MgHf4Nb6Sn4C8 (P2/m), (001) surface; DFT-r2SCAN; work function 4.2 eV
BaIrO2 (Cmcm, no. 63), (110) surface; DFT-r2SCAN; work function 1.9 eV